First-principles data

Compound & System & Theory & Remark & Core-level Zn 2p binding-energy shift (relative to its element's mean in the defect-free film) [eV] \\
\hline
amorphous InGaZnO4 & Zn atom (neighbours O at 1.98, 1.99, 1.99 and 2.05 Å; nearest metal Zn at 3.00 Å; 2.2 Å from the defect) at an O vacancy (charge +2; the missing O was bonded to 1 In, 1 Ga and 2 Zn; nearest metals Ga at 2.0 Å, Zn at 2.1 Å, Zn at 2.2 Å, In at 2.4 Å and Ga at 3.5 Å) & LAK ΔSCF on r2SCAN geometries & not checked against measurements; a learned potential made the glass; without the cell's charged background, about 0.2 eV higher per unit of positive charge & 0.79 \\